Computed values

ScCo/O-terminated diamond(110) Schottky junction
functional: DFT-r2SCAN
interfacial energy σ: -3.85 J m⁻²

Ir2Si/diamond(001) Schottky junction
functional: DFT-r2SCAN
interfacial energy σ: 3.72 J m⁻²

TiCo3/3C-SiC(001) Schottky junction
functional: DFT-r2SCAN
interfacial energy σ: 1.70 J m⁻²

HfNi2Ga on diamond(111)
functional: DFT-r2SCAN
interfacial energy σ: 3.14 J m⁻²